[r2SCAN+rVV10] freestanding Hf₀.₅Zr₀.₅O₂ membrane with (001) faces and 6 cation layers, derived from the polar oIII polymorph (Pca2_1), polar axis: c, cation order: alternating Hf/Zr planes, NH₃ uptake per face: 2 per 26 Å² cell, face labels: by as-cut polarization (remark: not checked against measurements; the film left that phase as it relaxed, and what it became depends on the search): mean bond length of NH3 bound to 1 cation (at the polarization's positive face) = 2.35 Å, mean Bader charge of NH3 bound to 1 cation (at the polarization's positive face) = 0.04 e, mean bond length of O bound to 2 cations (at the polarization's positive face) = 2.04 Å, mean Bader charge of O bound to 2 cations (at the polarization's positive face) = -1.29 e, mean bond length of O bound to 4 cations (at the polarization's positive face) = 2.20 Å, mean Bader charge of O bound to 4 cations (at the polarization's positive face) = -1.36 e
[r2SCAN+rVV10] free-standing rutile (P42/mnm) SnO₂(110) slab with 4 cation layers, 2 by 1 cell, each surface having taken up 1 NH₃ for every 43 Å² (remark: not checked against measurements): mean bond length of NH3 bound to 1 cation (at the surface) = 2.23 Å, mean Bader charge of NH3 bound to 1 cation (at the surface) = 0.15 e, mean bond length of O bound to 2 cations (at the surface) = 2.01 Å, mean Bader charge of O bound to 2 cations (at the surface) = -1.25 e, mean bond length of O bound to 3 cations (at the surface) = 2.07 Å, mean Bader charge of O bound to 3 cations (at the surface) = -1.29 e
[r2SCAN+rVV10] freestanding (100)-oriented antipolar Pbca HfO₂ thin film with a thickness of 6 cation layers, planes indexed using lattice constants 10.0, 5.2, 5.0 Å, after adsorption of 1 NH₃ on each face of the 26 Å² cell (remark: not checked against measurements): mean bond length of NH3 bound to 1 cation (at the surface) = 2.30 Å, mean Bader charge of NH3 bound to 1 cation (at the surface) = 0.07 e, mean bond length of O bound to 2 cations (at the surface) = 2.00 Å, mean Bader charge of O bound to 2 cations (at the surface) = -1.27 e, mean bond length of O bound to 4 cations (at the surface) = 2.21 Å, mean Bader charge of O bound to 4 cations (at the surface) = -1.36 e
[r2SCAN+rVV10] freestanding ZrO₂ membrane with (010) faces and 6 cation layers, derived from the polar oIII polymorph (Pca2_1), polar axis: c, adsorbed NH₃: 1 per face, cell area: 27 Å² (remark: not checked against measurements): mean bond length of NH3 bound to 1 cation (at the surface) = 2.35 Å, mean Bader charge of NH3 bound to 1 cation (at the surface) = 0.06 e, mean bond length of O bound to 2 cations (at the surface) = 2.01 Å, mean Bader charge of O bound to 2 cations (at the surface) = -1.27 e, mean bond length of O bound to 4 cations (at the surface) = 2.23 Å, mean Bader charge of O bound to 4 cations (at the surface) = -1.37 e